Simulation summary

Task: estimate the LAK result for InP3 (R-3m, no. 166) (r2SCAN lattice parameters and atomic positions) (remark: its Fermi surface is small, so slight doping could change this greatly).
Answer: areal ballistic conductance for transport normal to the (0001) plane 0.0503 ×10¹⁵ S/m², areal ballistic conductance for transport normal to the (10-10) plane 0.0466 ×10¹⁵ S/m², areal ballistic conductance for transport normal to the (11-20) plane 0.0465 ×10¹⁵ S/m² and areal ballistic conductance for transport normal to the (10-11) plane 0.0473 ×10¹⁵ S/m²

Q: What does r2SCAN+rVV10 give for Al(NMe2)3 adsorbed on bare monoclinic HfO2(-111) (molecular adsorption, coverage 0.76 nm⁻²) (remark: not checked against measurements; counts from the monomer, though the vapour can be largely dimers)?
A: The energy of adsorption, negative when adsorption is favorable is -4.24 eV.